* MgHgTe2 [I-42d]: a fit to the RPA's screening (on r²SCAN's bands) inverse screening length 1.10 Å⁻¹
* ilmenite-type TiMgO3: a fit to the RPA's screening (on r²SCAN's bands) inverse screening length 1.44 Å⁻¹
* beta-NbON: a fit to the RPA's screening (on r²SCAN's bands) inverse screening length 1.49 Å⁻¹
* SnC2O4 [#15]: a fit to the RPA's screening (on r²SCAN's bands) inverse screening length 1.32 Å⁻¹